Computed values

AgAlSnSe4 (I-4) by DFT-PBEsol => calculated largest Eg near the Fermi energy 0.984 eV, calculated energy gap between occupied and unoccupied states 0.984 eV [lab value: AgAlSnSe4 (tetragonal): band gap = 1.85 eV]